DFT results

formula; system; theory; remark; result
Co(0001) surface, no adsorbates or surface termination groups; "reaction Ru(dmbd)(CO)3 → Ru(dmbd)(CO)2* + CO* (dissociative adsorption; dmbd = 2,3-dimethylbutadiene), periodic surface cell, 0.84 nm²"; r2SCAN+rVV10; -; "TS bond length of the Ru–C bond that is cleaved 2.57 Å; lower bound on the imaginary mode frequency at the first-order saddle point 81 cm-1"
amorphous InGaZnO4 of low density (5.53 g/cm³); O atom (bonded to 1 In, 1 Ga and 1 Zn at 1.83 to 2.12 Å), defect-free, quenched sample 5; r2SCAN with semicore states; "such values missed their lab check; a learned potential made the glass"; ¹⁷O NMR quadrupolar coupling parameter C_Q 5.20 MHz